With r²SCAN, we obtain for tetragonal ScPt6Zn (space group P4/mmm, No. 123) a formation energy of -0.8 eV per atom.